DFT results

With DFT-r2SCAN, we obtain for an O atom (bonded to 1 In and 2 Ga; 3.26 Å from the defect) at interstitial H (charge +1; as a hydroxyl; nearest metals Ga at 2.5 Å, In at 2.7 Å, Ga at 2.8 Å, Zn at 2.8 Å and In at 2.9 Å) in a-In–Ga–Zn–O with cation ratio In:Ga:Zn = 2:2:1 (remark: such values missed their lab check; a learned potential made the glass) a ¹⁷O NMR quadrupolar coupling parameter C_Q of 4.34 MHz and a η (EFG) of 0.46.
Calculations on a Hf atom (in C11H24HfN3; bonded to 3 N and 5 C, and to O of the surface) of reacted HfCp(NMe2)3 (turned into C11H24HfN3 (with H from the slab, on O)) on amorphous SiO$_2$ with 4.1 OH groups/nm² (surface coverage 0.69 nm⁻²) with r2SCAN ΔSCF on r2SCAN+rVV10 geometries (remark: its lab check passed, but had no case like this; one small patch, and a learned potential made the glass; the surface is metastable, as it has a lower form; its calibration, in a metal, may not carry over; other products may be lower; less sure for a transition metal in a compound) yield a Hf 4f7/2 core ionization energy (relative to the vacuum level of the surface with no adsorbate, calibrated using one experimental peak) of 21.19 eV.
Calculations on a Ga atom (bonded to 5 O; 3.67 Å from the defect) at an O vacancy holding one H (charge +1; as H on metal; the missing O was bonded to 2 Ga and 2 Zn; nearest metals Zn at 1.6 Å, Zn at 2.2 Å, Ga at 2.3 Å, Ga at 2.6 Å and Ga at 3.5 Å) in a-InGaZnO$_4$ (cooling rate 3 K/ps) with HSE06 on r2SCAN geometries (remark: such values missed their lab check; a learned potential made the glass) yield a ⁷¹Ga quadrupole coupling C_Q (eQV_zz/h) of 19.6 MHz.
Calculations on a surface Hf atom (bonded to 6 O, and to Cl of the adsorbate; 1.3 Å below the adsorbate-free surface's top heavy atom) beside reacted HCl (split into Cl (on Hf) and H (on O)) on bare monoclinic HfO2(-111) (coverage 0.76 per nm²) with HSE06 ΔSCF on r2SCAN+rVV10 geometries (remark: its lab check passed, but had no case like this; its calibration, in a metal, may not carry over; other products may be lower; less sure for a transition metal in a compound) yield a Hf 4f7/2 core ionization energy (relative to the vacuum level of the surface with no adsorbate, calibrated using one experimental peak) of 21.65 eV.